Simulation summary

Formula, Theory, Remark, Result
"VSi2 on Si(111), with segregated Ge", r2SCAN with HSE06 band edges, this method failed its lab check, Schottky barrier Φ_n 0.53 eV; Schottky barrier Φ_p 0.59 eV
film of Pt(001) on corundum-structured In2O3(11−20), r2SCAN+rVV10 with HSE06 band edges, -, Schottky barrier Φ_n -0.06 eV
"Lu3Si5 on Si(111), with segregated Ge", r2SCAN with HSE06 band edges, this method failed its lab check, Schottky barrier Φ_n 0.14 eV; Schottky barrier Φ_p 0.98 eV
"film of RhSi on Si(110), with Cl segregation", r2SCAN with HSE06 band edges, this method failed its lab check, Schottky barrier Φ_n 0.48 eV; Schottky barrier Φ_p 0.64 eV
"film of Hf5Si3 on Si(001), with Sn segregation", r2SCAN with HSE06 band edges, this method failed its lab check, Schottky barrier Φ_n 0.30 eV; Schottky barrier Φ_p 0.82 eV
WB(001) on top of t-HfO2(001), r2SCAN+rVV10 with HSE06 band edges, this method failed a lab check: a barrier's change between two metals on one substrate, Schottky barrier Φ_n 1.63 eV; Schottky barrier Φ_p 4.68 eV
"film of PtSi on Si(001), with H segregation", r2SCAN with HSE06 band edges, this method failed its lab check, Schottky barrier Φ_n 0.77 eV; Schottky barrier Φ_p 0.35 eV
Ag(111) on Ta2O5(110) (B-type pentoxide structure), r2SCAN+rVV10 with HSE06 band edges, -, Schottky barrier Φ_n 1.98 eV
WSi2(110)/Si(111) contact, r2SCAN, an idealized interface; this method failed its lab check, electron injection barrier at the contact 0.31 eV; p-type Schottky barrier height 0.47 eV
Ru2B3(10-11) on top of Cu2HgSiTe4(001), r2SCAN+rVV10 with HSE06 band edges, this method failed a lab check: a barrier's change between two metals on one substrate, Schottky barrier Φ_n 0.34 eV; Schottky barrier Φ_p 0.36 eV
Ti3Se4(11-20) on top of BaGeO3(001), r2SCAN+rVV10 with HSE06 band edges, this method failed a lab check: a barrier's change between two metals on one substrate, Schottky barrier Φ_n 1.16 eV; Schottky barrier Φ_p 4.34 eV
Yb3Si5(10-10) on top of Cu2CdSiSe4(010), r2SCAN+rVV10 with HSE06 band edges, this method failed a lab check: a barrier's change between two metals on one substrate, Schottky barrier Φ_n -0.12 eV; Schottky barrier Φ_p 1.69 eV
film of NbAu2 on ZnO(10-10), r2SCAN with HSE06 band edges, this method failed its lab check, Schottky barrier Φ_n -0.31 eV; Schottky barrier Φ_p 2.81 eV
film of In on CdZnTe2(110), r2SCAN with HSE06 band edges, this method failed a lab check: a barrier's change between two contacts on one III–V crystal; this method failed a lab check: a barrier's change between two nitrides or other such compounds on Si or Ge, Schottky barrier Φ_n 0.49 eV; Schottky barrier Φ_p 0.99 eV
film of CuGa2 on Ga2AsSb(110), r2SCAN with HSE06 band edges, this method failed its lab check, Schottky barrier Φ_n 0.27 eV; Schottky barrier Φ_p 0.14 eV
V2GaC(0001) on top of CuGaO2(11-20), r2SCAN+rVV10 with HSE06 band edges, this method failed a lab check: a barrier's change between two metals on one substrate, Schottky barrier Φ_n 0.84 eV; Schottky barrier Φ_p 1.60 eV
ZrRu(100) on top of AlInN2(010) [wurtzite (10-10)], r2SCAN+rVV10 with HSE06 band edges, this method failed a lab check: a barrier's change between two metals on one substrate, Schottky barrier Φ_n 0.42 eV; Schottky barrier Φ_p 2.10 eV
film of CuAu(101) on CdF2(111), r2SCAN+rVV10 with HSE06 band edges, -, Schottky barrier Φ_n 0.75 eV
film of ScNi2 on Si(111), r2SCAN with HSE06 band edges, this method failed its lab check, Schottky barrier Φ_n 0.36 eV; Schottky barrier Φ_p 0.76 eV
film of Cu2Sb on SiGe(001), r2SCAN with HSE06 band edges, this method failed its lab check, Schottky barrier Φ_n 0.75 eV; Schottky barrier Φ_p 0.29 eV
film of ScCu on AlN(10-10), r2SCAN with HSE06 band edges, this method failed its lab check, Schottky barrier Φ_n 1.76 eV; Schottky barrier Φ_p 3.84 eV
RhSi(100) on top of MgO(100), r2SCAN+rVV10 with HSE06 band edges, this method failed a lab check: a barrier's change between two metals on one substrate, Schottky barrier Φ_n 3.00 eV; Schottky barrier Φ_p 3.69 eV
P63/mmc Ti(0001) on P21/c Ba2TiO4(10-1), r2SCAN+rVV10 with HSE06 band edges, this method failed a lab check: a barrier's change between two metals on one substrate, Schottky barrier Φ_n 1.38 eV; Schottky barrier Φ_p 4.39 eV
NdCd(100) on top of HfSiO4(101), r2SCAN+rVV10 with HSE06 band edges, this method failed a lab check: a barrier's change between two metals on one substrate; 4f levels left out, Schottky barrier Φ_n 1.87 eV; Schottky barrier Φ_p 5.42 eV